{"formula": "monoclinic C1 Ga2", "sg": "No. 11", "xc": "r2SCAN", "theoretical density [g/cm³]": 4.87, "signed distance to the hull of all other phases (positive above) [meV/atom]": 80, "E_coh per atom [eV per atom]": 4.35, "DOS at the Fermi level [per eV per atom]": 0.18}
{"formula": "chalcopyrite BeCN₂", "xc": "r2SCAN", "theoretical density [g/cm³]": 3.34, "signed distance to the hull of all other phases (positive above) [meV/atom]": 130, "E_coh per atom [eV per atom]": 5.71}
{"formula": "trigonal Fe1 Ir1 Mn2", "sg": "No. 152", "xc": "r2SCAN", "theoretical density [g/cm³]": 11.08, "signed distance to the hull of all other phases (positive above) [meV/atom]": 84, "E_coh per atom [eV per atom]": 4.78, "DOS at the Fermi level [per eV per atom]": 0.60}
{"formula": "monoclinic Br2 Fe2 S1", "sg": "No. 5", "xc": "r2SCAN", "theoretical density [g/cm³]": 4.56, "signed distance to the hull of all other phases (positive above) [meV/atom]": 26, "E_coh per atom [eV per atom]": 3.62}
{"formula": "orthorhombic Cd1 Ga2 O2", "sg": "No. 61", "xc": "r2SCAN", "theoretical density [g/cm³]": 5.39, "signed distance to the hull of all other phases (positive above) [meV/atom]": 143, "E_coh per atom [eV per atom]": 3.76}
{"formula": "monoclinic Ag5 N1 O1 P1 Sb1", "sg": "No. 4", "xc": "r2SCAN+rVV10", "theoretical density [g/cm³]": 7.98, "signed distance to the hull of all other phases (positive above) [meV/atom]": 245, "E_coh per atom [eV per atom]": 3.51, "DOS at the Fermi level [per eV per atom]": 0.24}
{"formula": "tetragonal Cd2 Fe2 S10 Zn5", "sg": "No. 81", "xc": "r2SCAN+rVV10", "theoretical density [g/cm³]": 4.13, "signed distance to the hull of all other phases (positive above) [meV/atom]": 43, "E_coh per atom [eV per atom]": 3.50}
{"formula": "trigonal Bi2 Sn2 Te5", "sg": "No. 164", "xc": "r2SCAN+rVV10", "theoretical density [g/cm³]": 7.11, "signed distance to the hull of all other phases (positive above) [meV/atom]": 3, "E_coh per atom [eV per atom]": 3.00}